## CoTi2 [I4/mcm, tetragonal]
MACE-MPA-0 (machine-learned potential) results
remark: without LO-TO splitting
highest-frequency Γ mode without LO–TO splitting: 243 1/cm

## VSi2C3 [P3m1, trigonal]
PET-OMat-S (machine-learned potential) results
atomic volume: 10.9 A^3/atom

## Cs2MoOF5 [I4mm]
HSE results
remark: doubtful: two programs disagree under PBEsol
unit-cell parameter a: 6.590 Å
lattice parameter c: 9.251 Å

## Mo2TiTaSi4 [Pm, monoclinic]
HSE results
computed bandgap: 0.00 eV